First-principles data

| formula | space group | theory | remark | mixing energy relative to La5ZnPb3 and La5AgPb3 in the P63/mcm structure [meV/atom] |
|---|---|---|---|---|
| Pb6AgZnLa10 | P-31m | DFT (PBEsol) | doubtful: the cell and its end members may not have kept one structure | 0.972 |